Computed values

gaseous Fe(dmae)3 (dmae: 2-dimethylaminoethoxo) was studied in ωB97M-V//PBE0-D3(BJ), where its energy of the quartet relative to the sextet equals 47.9 kJ/mol.